Simulation summary

ωB97M-V/SMD//B3LYP-D4 run on intermediate in the aqueous cleavage of the Si-O bond of Si(OH)3-OH by HCl, 3 further explicit waters, etchant at 1 mol/L, its parts already together, associative path; at this point: adduct finished: Si-O Wiberg bond order (bond to the leaving group) = 0.46, central Si atomic charge (IAO) = 1.80 e, net atomic charge of the leaving O from IAO population analysis = -0.72 e, Wiberg bond order of the new Si–Cl bond = 0.48
DFT-HSE06 run on diamond-cubic Ge (Fd-3m), Ni migration by the interstitial mechanism, path: the lowest for long-range travel, charge 0 (remark: an unconfirmed saddle; the same calculation in r2SCAN missed its lab check) finished: volume of migration, defined as +∂Em/∂p = -2.4 Å³, strain derivative of the migration barrier for biaxial strain in the (001) plane (tensile positive), minimum over orientations = 11 meV/%, highest slope of migration energy vs. tensile biaxial strain in the (001) plane among hop orientations = 21 meV/%, minimum strain derivative of the migration barrier over orientations, uniaxial stress along [110] (tensile strain positive) = 0 meV/%, largest (most positive) strain coefficient of the migration energy among orientations, under uniaxial tension along [110] = 20 meV/%